Computed values

rVV10 gives Hf$_{2}$Sn$_{2}$Se$_{5}$S$_{3}$ (Cm) a B$_{0}$ of 34 GPa.
DFT (r2SCAN) predicts that Sr$_{3}$InO (Pm$\bar{3}$m) has a B$_{0}$ of 42 GPa.
DFT (PBEsol) predicts that AlInV$_{2}$O$_{8}$ (C2/m) has a B$_{0}$ of 97 GPa.
rVV10 predicts that InAl3Te4 (P63mc) has a B$_{0}$ of 25 GPa.
DFT (PBEsol) gives Cs$_{2}$SrMgBr$_{6}$ (Fm$\bar{3}$m) a B$_{0}$ of 23 GPa.
vdW-DF predicts that TaAgCu$_{4}$ (F$\bar{4}$3m) has a B$_{0}$ of 140 GPa.
DFT (PBEsol) gives Cu$_{2}$GeS$_{2}$Te (Imm2) a B$_{0}$ of 75 GPa.
hybrid DFT (HSE06) gives TiCuAg (P6$_{3}$/mmc) a B$_{0}$ of 124 GPa.
DFT (LDA) predicts that Sr$_{2}$AgGa (Fm$\bar{3}$m) has a B$_{0}$ of 39 GPa.
PET-OMAD-S (machine-learned potential) gives BaCuBi (P$\bar{6}$m2) a B$_{0}$ of 40 GPa.
DFT (PBEsol) gives Ca$_{2}$Fe$_{2}$OS$_{2}$F$_{2}$ (I4/mmm) a B$_{0}$ of 58 GPa.
rVV10 gives Zr$_{2}$PSeS (P2/m) a B$_{0}$ of 51 GPa.